Computed values

| Compound | Space group | Method | Result |
|---|---|---|---|
| CoVB | P-62m | r²SCAN | elastic constant C11 516 GPa; elastic constant C12 125 GPa; elastic constant C13 196 GPa; elastic constant C33 418 GPa; elastic constant C44 237 GPa |
| IrRuHfSc | F-43m | r²SCAN | elastic constant C11 347 GPa; elastic constant C12 120 GPa; elastic constant C44 89.6 GPa |
| Zn3Ni12Nb | P4/mmm | r²SCAN | elastic constant C11 275 GPa; elastic constant C12 161 GPa; elastic constant C13 172 GPa; elastic constant C33 258 GPa; elastic constant C44 132 GPa; elastic constant C66 125 GPa |
| C10H10CaO8S2 | P-1 | r2SCAN+rVV10 | elastic constant C45 0.6 GPa; elastic constant C46 -0.2 GPa; elastic constant C56 -0.8 GPa |